According to r2SCAN meta-GGA, the neutral Sc vacancy in Sc2FePt in Fm-3m (32-atom simulation cell) has a N(E) within ~0.4 eV of EF of 0.485 states/eV per atom.
At the DFT (PBEsol) level, SrTiVO5 in C2/c shows a N(E) within ~0.4 eV of EF of 0.402 states/eV per atom and a spin polarization P close to the Fermi level of 56.72 %.